Computed values

- TaHfSe$_{2}$Te$_{2}$ (Pm), isolated sheet, 1 layer: PBE+D3(BJ) (remark: doubtful) E$_{vac}$ − E$_{F}$ 4.35 eV